DFT results

According to r2SCAN, Pb2Cd2Se2TeS (Pc) (SL with (m, n) = (2, 2)) has a mean nearest-neighbour (NN) distance of tellurium for a coordination number of 6 of 3.130 Å and a mean nearest-neighbour (NN) distance of sulfur for a coordination number of 6 of 2.915 Å.